* wurtzite GaN with Gd on 8.33% of the cation sites, (0001) film at +2% biaxial strain, one quasi-random Ga44Gd4N48 cell: HSE06 on r2SCAN+rVV10 geometries (remark: this method missed its lab check; 4f levels left out) calculated energy gap (counting any defect levels) 2.88 eV
* SiH2CH2CHCH2 adsorbed on Si-terminated PtSi(011) (axes b < a < c): rev-vdW-DF2 net adsorbate charge (Bader partitioning of the electron density) -0.82 e, ΔΦ (after minus before adsorption) at one adsorbate per 1.58 nm² -0.38 eV, top harmonic vibrational frequency of the adsorbed species 2979 cm-1